First-principles data

* Ga dangling bond with three N back-bonds where Si replaces the Ga, near the Si3N4/Al0.25Ga0.75N interface on the polar faces, 0.6 Å into the Al0.25Ga0.75N from interface 1, the metal face, (0001), of Al0.25Ga0.75N against Si3N4: HISS (remark: one site in one model; the defect moves or rebonds away from this site; a hybrid's energy for a metal is a doubtful reference; not checked against measurements) passivation reaction energy (negative if exothermic) exchanging atoms with Si and α-Ga (Fermi level at mid-gap of Al0.25Ga0.75N) -0.47 eV